DFT (PBEsol) run on Ba2RuTaO6 in Fm-3m finished: volume per atom = 13.0 Å^3/atom
r2SCAN+D3(BJ) run on ZrSnS4 in Cm finished: volume per atom = 23.0 Å^3/atom